First-principles data

PBEsol+D3 run on Sr2CaSbBrCl2 [P4/mmm] (remark: doubtful: the cell and its end members may not have kept one structure) finished: energy of mixing from Sr2CaSbBr3 and Sr2CaSbCl3 in the P4/mmm structure = 2.518 meV/atom
r2SCAN meta-GGA run on Sr2CaSbBr2Cl [P4/mmm] (remark: doubtful: the cell and its end members may not have kept one structure) finished: energy of mixing from Sr2CaSbBr3 and Sr2CaSbCl3 in the P4/mmm structure = 1.646 meV/atom